ordered MgTe0.5S0.5 (space group Cm); HSE06 hybrid DFT; volumetric mass density 3.121 g/cm^3; mean nearest-neighbor separation 2.548 Å; a-axis length 15.73 Å; lattice parameter b 4.312 Å; lattice constant c 7.414 Å; lattice parameter β (conventional cell) 118.2 degrees